First-principles data

PET-MAD-S 1.6 (machine-learned potential) run on In₂CuAsS₂ in I4̄m2, tetragonal, fixed CuIn₂SbS₂ cell (remark: without LO-TO splitting) finished: maximum zone-center phonon frequency (no LO-TO splitting) = 276 1/cm
TPSS run on Au₇InO₄ in C2/m, monoclinic (remark: doubtful) finished: hole eff. mass (directional harmonic avg.) = 0.982 m0